First-principles data

Q: What does r2SCAN meta-GGA give for the (101̄0) facet of LiGaPb₂O₆ (No. 162) (d_slab = 9.3 Å)?
A: The conduction band minimum below the vacuum level is 5.71 eV.

Task: estimate the LAK result for a neutral Sc vacancy (site 2 of 2) in Sc₂SbS (No. 160) (28-atom cell, chemical potentials of the pure elements) (remark: doubtful: it includes the strain energy of another functional's geometry).
Answer: energy of formation 1.74 eV

Q: What does DFT (PBEsol) give for Ir₅CuAl₄ (No. 123)?
A: The wavenumber of the lowest-lying optical phonon at the Brillouin zone centre (negative if imaginary) is 63.80 cm-1.

Task: estimate the BEEF-vdW result for a substitutional Sn impurity at the Si site in CaLaGaSi (No. 38) (1 out of 7) (remark: doubtful: it includes the strain energy of another functional's geometry).
Answer: substitutional energy 0.00 eV

Q: What does TASK give for the (110) surface of Ba2ZnIn (Fm-3m) (14.5 Å film)?
A: The density of states within about 0.2 eV of the Fermi energy is 0.770 states/eV per atom.

Q: What does r2SCAN meta-GGA give for the (101̄1) facet of Ag₂Cu₃ (No. 166) (d_slab = 9.4 Å)?
A: The theoretical bandgap energy is 0.00 eV.

Task: estimate the TPSS result for a substitutional Ba impurity at the Cs site in Cs₂AgCuBr₆ (No. 139) (dopant: Ba, 25%) (remark: doubtful: the moment doesn't fit the electron count, so bands are partly filled on this k-mesh).
Answer: net spin magnetization integrated over the cell 1.556 μ_B and largest atomic spin magnetic moment 0.271 μ_B

Task: estimate the r2SCAN meta-GGA result for the (001) facet of CsI₄ (No. 14) (d_slab = 15.3 Å).
Answer: conduction band minimum below the vacuum level 3.66 eV